First-principles data

Compound & System & Method & Remark & Smallest P-Rh spacing around the P solute [angstrom] & Smallest P-Ta spacing around the P solute [angstrom] & Bader charge of the phosphorus solute [e] & Atomic volume of the P solute (Voronoi) [Å^3] \\
\hline
P at the coincidence interface of Rh(111) with bcc Ta(110) & most stable site, one solute atom per 0.75 nm², matched at 6:5 surface cells, rotated by 19.5°, Ta strained by -0.4% and -2.4% & r²SCAN & an idealized interface, with no sites tried inside the Ta & 2.30 & 2.49 & -0.22 & 12.6 \\